Computed values

Crystal & System & Functional & Remark & Result \\
\hline
bare (0001) face of ruthenium & reaction HfCp(NMe2)3 → C11H22HfN3* + H* (by C-H scission; HfCp(NMe2)3 = (cyclopentadienyl)tris(dimethylamido)hafnium) at a full inhibitor layer of N,N-dimethylaniline (bound by PhNMe2 → C8H10N* + ½ H2; 1.9 per nm²), supercell area 1.57 nm², p$_{gas}$ = 10 Pa & transition-state theory on optB88-vdW//r²SCAN+rVV10 & not checked against measurements; a product has no bond to the surface, and might desorb; assumes that the H is carried off; with estimated vibrations & log₁₀ of the net reaction rate per surface site (s⁻¹) at 150 °C, side reactions ignored -12.0; log₁₀ of the net reaction rate per surface site (s⁻¹) at 250 °C, side reactions ignored -11.0; log₁₀ of the net reaction rate per surface site (s⁻¹) at 350 °C, side reactions ignored -10.4 \\
a-Al$_2$O$_3$ (7.2 OH/nm²) & reaction [C6H6N]* + MoO2Cl2 → Cl* + [C6H6N]MoO2Cl at a full inhibitor layer of aniline (bound by aniline + OH* → C6H6N* + H2O; 4.5 per nm²), supercell area 1.11 nm², p$_{gas}$ = 10 Pa & transition-state theory on optB88-vdW//r²SCAN+rVV10 & not checked against measurements; from a constrained structure, not a true saddle; one patch of a glass that a learned potential made; the constraint may raise the top; the slab has a lower form; with estimated vibrations & log₁₀ of the net reaction rate per surface site (s⁻¹) at 250 °C, side reactions ignored -11.6; log₁₀ of the net reaction rate per surface site (s⁻¹) at 400 °C, side reactions ignored -9.1; log₁₀ of the net reaction rate per surface site (s⁻¹) at 550 °C, side reactions ignored -7.4 \\
a-HfO$_2$ (6.7 OH/nm²) & reaction C3H9Si* + H2O → C3H10OSi + H* at a full inhibitor layer of methoxytrimethylsilane (bound by SiMe3(OMe) + H* → SiC3H9* + CH4O; 2.5 per nm²), supercell area 1.19 nm², p$_{gas}$ = 10 Pa & transition-state theory on ωB97M-V//r²SCAN+rVV10 & r2SCAN+rVV10 missed its lab check on layers' densities and losses; one patch of a glass that a learned potential made; with estimated vibrations & log₁₀ of the net reaction rate per surface site (s⁻¹) at 150 °C, side reactions ignored -13.8; log₁₀ of the net reaction rate per surface site (s⁻¹) at 250 °C, side reactions ignored -11.1; log₁₀ of the net reaction rate per surface site (s⁻¹) at 350 °C, side reactions ignored -9.2; log₁₀ of the net reaction rate per surface site (s⁻¹) at 450 °C, side reactions ignored -7.9 \\
amorphous Si3N4 with 4.3 NH2 and 4.3 NH per nm² & reaction aniline → NHPh* + H* (by N-H scission, opening one of the surface's Si-N bonds), 1.16 nm² cell, gas at 10 Pa & transition-state theory on HSE06-D3(BJ)//r²SCAN+rVV10 & r2SCAN+rVV10 missed its lab check on sticking probabilities; its edge-sharing tetrahedra may be unusually reactive; one patch of a glass that a learned potential made; the adsorbed and transition states count from slightly different forms of the surface; the product can fall back, so it assumes a further step that takes 1 s; the slab has a lower form & log₁₀ of the net reaction rate per surface site (s⁻¹) at 150 °C, side reactions ignored -8.1; log₁₀ of the net reaction rate per surface site (s⁻¹) at 250 °C, side reactions ignored -7.0; log₁₀ of the net reaction rate per surface site (s⁻¹) at 350 °C, side reactions ignored -7.8; log₁₀ of the net reaction rate per surface site (s⁻¹) at 450 °C, side reactions ignored -8.6 \\
a-SiO$_2$ (4.1 OH/nm²) & reaction [C5H15N2Si]* + Ru(tmm)(CO)3 → [C5H15N2Si]Ru(tmm)(CO)2* + CO (Ru(tmm)(CO)3 = tricarbonyl(trimethylenemethane)ruthenium) at a full inhibitor layer of tris(dimethylamino)(methyl)silane (bound by SiMe(NMe2)3 + H* → SiC5H15N2* + C2H7N; 1.4 per nm²), less one molecule per cell,, supercell area 1.45 nm², p$_{gas}$ = 10 Pa & transition-state theory on r²SCAN+rVV10 & not checked against measurements; an unconfirmed saddle; one patch of a glass that a learned potential made; the slab has a lower form; with estimated vibrations & log₁₀ of the net reaction rate per surface site (s⁻¹) at 150 °C, side reactions ignored -22.7; log₁₀ of the net reaction rate per surface site (s⁻¹) at 250 °C, side reactions ignored -18.6; log₁₀ of the net reaction rate per surface site (s⁻¹) at 350 °C, side reactions ignored -15.8 \\
amorphous WO3 with 4.1 OH per nm² (a model of tungsten's native oxide) & reaction RuCpEt(CO)2 → Ru(C5H5)Et(CO)* + CO (RuCpEt(CO)2 = dicarbonyl(cyclopentadienyl)(ethyl)ruthenium), 1.46 nm² cell, gas at 10 Pa & transition-state theory on rev-vdW-DF2//r²SCAN+rVV10 & this method missed its lab check on sticking probabilities; may be too low, as electrons probably enter the slab's coarsely sampled conduction band; one patch of a glass that a learned potential made; with estimated vibrations & log₁₀ of the net reaction rate per surface site (s⁻¹) at 150 °C, side reactions ignored -16.3; log₁₀ of the net reaction rate per surface site (s⁻¹) at 250 °C, side reactions ignored -13.4; log₁₀ of the net reaction rate per surface site (s⁻¹) at 350 °C, side reactions ignored -11.4; log₁₀ of the net reaction rate per surface site (s⁻¹) at 450 °C, side reactions ignored -9.9 \\
a-InGaZnO$_4$ (6.9 OH/nm²) & reaction O-H* + Ru(EtCp)2 → O-Ru(EtCp)* + EtCpH (Ru(EtCp)2 = bis(ethylcyclopentadienyl)ruthenium) at a full inhibitor layer of butanethiol (bound by BuSH + OH* → C4H9S* + H2O; 5.2 per nm²), less one molecule per cell,, supercell area 1.16 nm², p$_{gas}$ = 10 Pa & transition-state theory on HSE06-D3(BJ)//r²SCAN+rVV10 & not checked against measurements; a higher saddle may lie on the way; a lower path may exist; a spectator ligand has slipped on or left its metal; one patch of a glass that a learned potential made; the reference layer relaxed to a lower form; the slab has a lower form; with estimated vibrations & log₁₀ of the net reaction rate per surface site (s⁻¹) at 150 °C, side reactions ignored -49.6; log₁₀ of the net reaction rate per surface site (s⁻¹) at 250 °C, side reactions ignored -40.4; log₁₀ of the net reaction rate per surface site (s⁻¹) at 350 °C, side reactions ignored -34.2 \\
bare Mo(110) & reaction GaMe3 → C3H8Ga* + H* (by C-H scission; GaMe3 = trimethylgallium) at a full inhibitor layer of butanethiol (bound by BuSH → C4H9S* + ½ H2; 5.9 per nm²), 1.54 nm² cell, gas at 10 Pa & transition-state theory on r²SCAN+rVV10 & not checked against measurements; an unconfirmed saddle; assumes that the H is carried off; with estimated vibrations & log₁₀ of the net reaction rate per surface site (s⁻¹) at 150 °C, side reactions ignored -23.9; log₁₀ of the net reaction rate per surface site (s⁻¹) at 250 °C, side reactions ignored -19.6; log₁₀ of the net reaction rate per surface site (s⁻¹) at 350 °C, side reactions ignored -16.6 \\
bare (110) face of tungsten & reaction HfCp2Cl2 → Hf(C5H5)2Cl* + Cl* (HfCp2Cl2 = dichlorobis(cyclopentadienyl)hafnium) at a full inhibitor layer of acetic acid (bound by AcOH → C2H3O2* + ½ H2; 7.4 per nm²), less one molecule per cell,, supercell area 1.48 nm², p$_{gas}$ = 10 Pa & transition-state theory on optB88-vdW//r²SCAN+rVV10 & not checked against measurements; a product has no bond to the surface, and might desorb; from a constrained structure, not a true saddle; the inhibitors move aside, over an unknown barrier; the product can fall back, so it assumes a further step that takes 1 s; with estimated vibrations & log₁₀ of the net reaction rate per surface site (s⁻¹) at 150 °C, side reactions ignored -19.2; log₁₀ of the net reaction rate per surface site (s⁻¹) at 250 °C, side reactions ignored -18.3; log₁₀ of the net reaction rate per surface site (s⁻¹) at 350 °C, side reactions ignored -17.8 \\
bare (0001) face of cobalt & reaction [C4H9S]* + Hf(NMe2)4 → NMe2* + [C4H9S]Hf(NMe2)3 (Hf(NMe2)4 = tetrakis(dimethylamido)hafnium) at a full inhibitor layer of butanethiol (bound by BuSH → C4H9S* + ½ H2; 6.1 per nm²), less one molecule per cell,, supercell area 1.47 nm², p$_{gas}$ = 10 Pa & transition-state theory on rev-vdW-DF2//r²SCAN+rVV10 & not checked against measurements; an inhibitor lifts off the surface, over an unknown barrier; from a constrained structure, not a true saddle; the final products' energy is unknown; with estimated vibrations & log₁₀ of the net reaction rate per surface site (s⁻¹) at 150 °C, side reactions ignored -51.6; log₁₀ of the net reaction rate per surface site (s⁻¹) at 250 °C, side reactions ignored -42.8; log₁₀ of the net reaction rate per surface site (s⁻¹) at 350 °C, side reactions ignored -36.7 \\
bare Cu(111) & reaction HfCp(NMe2)3 → C11H22HfN3* + H* (by C-H scission; HfCp(NMe2)3 = (cyclopentadienyl)tris(dimethylamido)hafnium) at a full inhibitor layer of butanethiol (bound by BuSH → C4H9S* + ½ H2; 6.1 per nm²), 1.48 nm² cell, gas at 10 Pa & transition-state theory on r²SCAN+rVV10 & not checked against measurements; a surface atom is drawn up, over an unknown barrier; from a constrained structure, not a true saddle; the final products' energy is unknown; with estimated vibrations & log₁₀ of the net reaction rate per surface site (s⁻¹) at 150 °C, side reactions ignored -49.5; log₁₀ of the net reaction rate per surface site (s⁻¹) at 250 °C, side reactions ignored -40.6; log₁₀ of the net reaction rate per surface site (s⁻¹) at 350 °C, side reactions ignored -34.5 \\
bare TiN(100) & reaction [C4H7O]* + Ru(tmm)(CO)3 → [C4H7O]Ru(tmm)(CO)2* + CO (Ru(tmm)(CO)3 = tricarbonyl(trimethylenemethane)ruthenium) at a full inhibitor layer of butanal (bound by butanal → C4H7O* + ½ H2; 5.6 per nm²), less one molecule per cell,, 1.78 nm² cell, gas at 10 Pa & transition-state theory on rev-vdW-DF2//r²SCAN+rVV10 & not checked against measurements; from a constrained structure, not a true saddle; with estimated vibrations & log₁₀ of the net reaction rate per surface site (s⁻¹) at 150 °C, side reactions ignored -27.6; log₁₀ of the net reaction rate per surface site (s⁻¹) at 250 °C, side reactions ignored -22.8; log₁₀ of the net reaction rate per surface site (s⁻¹) at 350 °C, side reactions ignored -19.5 \\
amorphous-like RuO$_2$ layer on Ru(0001) with 3.8 surface OH per nm² (modelling Ru's native oxide) & reaction [C2H3O2]* + MoCl5 → Cl* + [C2H3O2]MoCl4* at a full inhibitor layer of acetic acid (bound by AcOH + OH* → C2H3O2* + H2O; 3.8 per nm²), less one molecule per cell,, supercell area 1.57 nm², p$_{gas}$ = 10 Pa & transition-state theory on rev-vdW-DF2//r²SCAN+rVV10 & not checked against measurements; its electronic state is in doubt; one patch of a glass that a learned potential made; other bonds change too; the product can fall back, so it assumes a further step that takes 1 s; the reference layer relaxed to a lower form; with estimated vibrations & log₁₀ of the net reaction rate per surface site (s⁻¹) at 250 °C, side reactions ignored 3.4; log₁₀ of the net reaction rate per surface site (s⁻¹) at 400 °C, side reactions ignored -0.6; log₁₀ of the net reaction rate per surface site (s⁻¹) at 550 °C, side reactions ignored -3.1 \\
Si(100)-(2×1):Cl with one Cl per dimer atom & reaction GeCl4 → GeCl3* + Cl* (opening one of the surface's Si-Si bonds), supercell area 1.18 nm², p$_{gas}$ = 10 Pa & transition-state theory on optB88-vdW//r²SCAN+rVV10 & r2SCAN+rVV10 missed its lab check on sticking probabilities; a higher saddle may lie on the way; its electronic state is in doubt; the product can fall back, so it assumes a further step that takes 1 s; the saddle covers only part of the step & log₁₀ of the net reaction rate per surface site (s⁻¹) at 150 °C, side reactions ignored -25.3; log₁₀ of the net reaction rate per surface site (s⁻¹) at 250 °C, side reactions ignored -22.9; log₁₀ of the net reaction rate per surface site (s⁻¹) at 350 °C, side reactions ignored -21.3; log₁₀ of the net reaction rate per surface site (s⁻¹) at 450 °C, side reactions ignored -20.0 \\
clean C54-TiSi$_2$(001) & reaction MoO2Cl2 → MoO2Cl* + Cl* at a full inhibitor layer of butanethiol (bound by BuSH → C4H9S* + H*; 5.1 per nm²), less one molecule per cell,, supercell area 1.57 nm², p$_{gas}$ = 10 Pa & transition-state theory on optB88-vdW//r²SCAN+rVV10 & not checked against measurements; from a constrained structure, not a true saddle; other bonds change too; the product can fall back, so it assumes a further step that takes 1 s; the slab has a lower form; with estimated vibrations & log₁₀ of the net reaction rate per surface site (s⁻¹) at 250 °C, side reactions ignored 2.4; log₁₀ of the net reaction rate per surface site (s⁻¹) at 400 °C, side reactions ignored 1.6; log₁₀ of the net reaction rate per surface site (s⁻¹) at 550 °C, side reactions ignored -0.9 \\
a-Ta$_2$O$_5$ (4.7 OH/nm²) & reaction [C4H9O3P]H* + MoCl5 → [C4H9O3P]MoCl4* + HCl at a full inhibitor layer of butylphosphonic acid (bound by BuPO3H2 + OH* → PC4H10O3* + H2O; 4.7 per nm²), less one molecule per cell,, supercell area 1.27 nm², p$_{gas}$ = 10 Pa & transition-state theory on optB88-vdW//r²SCAN+rVV10 & not checked against measurements; a chelated product may be lower; from a constrained structure, not a true saddle; one patch of a glass that a learned potential made; the products lie above the transition state; the reference layer relaxed to a lower form; the separated products may be too high; the slab has a lower form; with estimated vibrations & log₁₀ of the net reaction rate per surface site (s⁻¹) at 250 °C, side reactions ignored 4.1; log₁₀ of the net reaction rate per surface site (s⁻¹) at 400 °C, side reactions ignored 4.0; log₁₀ of the net reaction rate per surface site (s⁻¹) at 550 °C, side reactions ignored 3.8 \\
amorphous MoO3 with 4.1 OH per nm² (a model of molybdenum's native oxide) & reaction O-H* + Hf(NMe2)4 → O-Hf(NMe2)3* + HNMe2 (Hf(NMe2)4 = tetrakis(dimethylamido)hafnium) at a full inhibitor layer of butanethiol (bound by BuSH + OH* → C4H9S* + H2O; 4.1 per nm²), less one molecule per cell,, 1.46 nm² cell, gas at 10 Pa & transition-state theory on optB88-vdW//r²SCAN+rVV10 & not checked against measurements; an upper limit; one patch of a glass that a learned potential made; with estimated vibrations & log₁₀ of the net reaction rate per surface site (s⁻¹) at 150 °C, side reactions ignored 4.1; log₁₀ of the net reaction rate per surface site (s⁻¹) at 250 °C, side reactions ignored 4.1; log₁₀ of the net reaction rate per surface site (s⁻¹) at 350 °C, side reactions ignored 4.0 \\
model of the native oxide film on cobalt, wurtzite CoO(0001) with bridging OH at a surface density of 5.7 nm⁻² & reaction O-H* + MoO2Cl2 → O-MoO2Cl* + HCl at a full inhibitor layer of acetic acid (bound by AcOH + OH* → C2H3O2* + H2O; 5.7 per nm²), less one molecule per cell,, supercell area 1.40 nm², p$_{gas}$ = 10 Pa & transition-state theory on r²SCAN+rVV10 & not checked against measurements; a higher saddle may lie on the way; with estimated vibrations & log₁₀ of the net reaction rate per surface site (s⁻¹) at 250 °C, side reactions ignored 4.2; log₁₀ of the net reaction rate per surface site (s⁻¹) at 400 °C, side reactions ignored 4.2; log₁₀ of the net reaction rate per surface site (s⁻¹) at 550 °C, side reactions ignored 4.1 \\
bare (111) face of platinum & reaction [C6H6N]H* + HfCl4 → [C6H6N]HfCl3* + HCl at a full inhibitor layer of aniline (bound by aniline → aniline*; 1.8 per nm²), supercell area 1.67 nm², p$_{gas}$ = 10 Pa & transition-state theory on optB88-vdW//r²SCAN+rVV10 & not checked against measurements; no saddle was found; the products lie above the transition state; with estimated vibrations & log₁₀ of the net reaction rate per surface site (s⁻¹) at 150 °C, side reactions ignored -8.1; log₁₀ of the net reaction rate per surface site (s⁻¹) at 250 °C, side reactions ignored -4.5; log₁₀ of the net reaction rate per surface site (s⁻¹) at 350 °C, side reactions ignored -3.4 \\